Calculated properties

[HSE] 4H-SiC, chlorine–aluminum complex (ClC–AlSi), 4H polytype, charge -1, spin 1/2, on the hexagonal site of C and the quasi-cubic site of Si, about C1 symmetry, nucleus: Si with 4 C at 1.88 to 1.90 Å, 2.65 Å from the atom with the most spin: net spin on the atom (in its Voronoi cell) = 0.057 electrons, net s spin on the atom (in its PAW sphere) = 0.003 electrons, net p spin on the atom (in its PAW sphere) = 0.002 electrons, net d spin on the atom (in its PAW sphere) = 0.014 electrons
[DD-PBE0 on HSE06 geometries] monoclinic HfO2 (space group P21/c, no. 14), tantalum–lanthanum complex (TaHf–LaHf), charge +1, spin 1/2, about C1 symmetry, nucleus: La with 7 O at 2.29 to 2.42 Å, part of the defect, 2.35 Å from the atom with the most spin: net spin on the atom (in its Voronoi cell) = 0.024 electrons
[r2SCAN on HSE06 geometries] rutile TiO2 (space group P42/mnm, no. 136), osmium-on-titanium substitution (OsTi), charge -1, spin 1/2, about C2h symmetry, nucleus: Ti with 6 O at 1.87 to 2.05 Å, 2.84 Å from the atom with the most spin, mean of 2 alike: net spin on the atom (in its Voronoi cell) = -0.008 electrons
[r2SCAN on HSE06 geometries] zinc-blende SiGe (space group F-43m, no. 216), palladium-on-silicon substitution (PdSi), an ordered alloy, charge -1, spin 1/2, about C1 symmetry, nucleus: Ge with 3 Si at 2.38 to 2.41 Å and 1 Pd at 2.42 Å, 2.42 Å from the atom with the most spin (remark: not the lowest state that a search found; the ground state is unsure; sensitive to the k-mesh): net spin on the atom (in its Voronoi cell) = 0.192 electrons
[HSE] rutile GeO2, technetium-on-germanium substitution (TcGe), charge +1, spin 1, about C2h symmetry, nucleus: Tc with 6 O at 1.91 to 1.94 Å, part of the defect and with the most spin (remark: the ground state is unsure): net spin on the atom (in its Voronoi cell) = 1.572 electrons, net s spin on the atom (in its PAW sphere) = 0.008 electrons, net p spin on the atom (in its PAW sphere) = 0.006 electrons, net d spin on the atom (in its PAW sphere) = 1.534 electrons, net f spin on the atom (in its PAW sphere) = 0.002 electrons
[PBEsol on HSE06 geometries] Si-I, sulfur–platinum complex (SSi–PtSi), charge +1, spin 1/2, about C1 symmetry, nucleus: Si with 4 Si at 2.35 to 2.36 Å, 5.94 Å from the atom with the most spin: net spin on the atom (in its Voronoi cell) = 0.027 electrons
[r2SCAN on HSE06 geometries] α-Al2O3 (space group R-3c, no. 167), platinum interstitial (Pt_i), charge -1, spin 1/2, about C1 symmetry, nucleus: Pt with 3 O at 2.15 to 2.24 Å and 4 Al at 2.29 to 2.31 Å, part of the defect and with the most spin (remark: this charge is never the stable one): net spin on the atom (in its Voronoi cell) = 0.213 electrons
[r2SCAN on HSE06 geometries] zircon-type HfSiO4, vacancy–phosphorus complex (VSi–PSi), charge 0, spin 1/2, about C1 symmetry, nucleus: Si with 4 O at 1.62 to 1.63 Å, 2.9 Å from the atom with the most spin: net spin on the atom (in its Voronoi cell) = 0.000 electrons
[r2SCAN on HSE06 geometries] α-quartz SiO2 (space group P3221, no. 154), sodium–tin complex (Na_i–Sn_Si), charge 0, spin 1/2, about C1 symmetry, nucleus: Sn with 4 O at 1.99 to 2.05 Å, part of the defect and with the most spin: net spin on the atom (in its Voronoi cell) = 0.491 electrons
[HSE] cubic Y2O3 (space group Ia-3), Hf on Y's site next to a vacancy of Y, charge -1, spin 1/2, on the Y site with 6 O at a mean 2.28 Å and the Y site with 6 O at a mean 2.28 Å, about C1 symmetry, nucleus: Y with 6 O at 2.11 to 2.40 Å, 2.4 Å from the atom with the most spin (remark: this charge is never the stable one): net spin on the atom (in its Voronoi cell) = -0.005 electrons, net s spin on the atom (in its PAW sphere) = -0.001 electrons, net p spin on the atom (in its PAW sphere) = -0.002 electrons, net d spin on the atom (in its PAW sphere) = -0.006 electrons, net f spin on the atom (in its PAW sphere) = 0.001 electrons
[DD-PBE0 on HSE06 geometries] zinc-blende InP, vacancy–selenium complex (VIn–SeP), charge -1, spin 1/2, about Cs symmetry, nucleus: In with 4 P at 2.54 to 2.57 Å, 2.55 Å from the atom with the most spin, mean of 2 alike: net spin on the atom (in its Voronoi cell) = 0.005 electrons
[PBEsol on HSE06 geometries] HfZrO4 (space group Pc, no. 7), hydrogen–titanium complex (H_i–Ti_Hf), polar orthorhombic phase, Hf and Zr in alternate (001) planes, charge 0, spin 1/2, about C1 symmetry, nucleus: Ti with 7 O at 2.08 to 2.36 Å and 1 H at 2.30 Å, part of the defect and with the most spin: net spin on the atom (in its Voronoi cell) = 0.826 electrons